{"formula": "non-crystalline SiO2 carrying 4.1 OH per nm² of surface", "case": "surface O atom (bonded to Si, and to Si of the adsorbate; 0.4 Å below the adsorbate-free surface's top heavy atom) beside the adsorbed product of the step O-Si(OEt)3* + H2O → O-Si(OH)(OEt)2* + EtOH (earlier: Si(OEt)4 binds at O-H and loses OEt as EtOH), coverage 0.69 × 10¹⁴ cm⁻²", "xc": "r2SCAN on r2SCAN+rVV10 geometries", "remark": "one small patch, and a learned potential made the glass; the surface is metastable, as it has a lower form; the product may have lower forms", "initial-state Bader charge of O (no core hole) [e]": -1.62, "Bader atomic charge q(O) in the core-hole final state, hole charge counted [e]": -0.91}
{"formula": "monoclinic HfO2", "case": "nitrogen interstitial, charge state -1, at the O site coordinated by 3 Hf at 2.04–2.14 Å", "xc": "r2SCAN", "Bader effective charge of an individual O atom at a distance of 1.5 Å from the defect center [e]": -0.92, "q_Bader(Hf) averaged over 3 atoms 2.1 Å from the defect center [e]": 2.60, "Bader effective charge of an individual O atom at a distance of 2.5 Å from the defect center [e]": -1.28, "2-atom average QTAIM charge for the lower-valued of 2 kinds of O site 2.7 Å from the defect centre [e]": -1.35, "average Bader charge of 2 O atoms 2.7 Å from the defect center (higher-valued of 2 types at that distance) [e]": -1.29, "Bader effective charge of an individual O atom at a distance of 2.9 Å from the defect center [e]": -1.36}